Computed values

When orthorhombic CsKMg2BiSb (Aem2, No. 39) is calculated with PET-MAD-S 1.6 (machine-learned potential), the E_f is -0.69 eV per atom. We ran PET-OMat-S (machine-learned potential) on hexagonal RbNbBr3 (P63/mmc, No. 194) and found that its E_f is -1.19 eV per atom. We ran r2SCAN+rVV10 on hexagonal ScGa3C3 (P63/mmc, No. 194) and found that its E_f is -0.07 eV per atom. When monoclinic FrK2AgAu2P2 (C2/m, No. 12) is calculated with PET-MAD-S 1.6+D3(BJ) (machine-learned potential), the E_f is -0.52 eV per atom.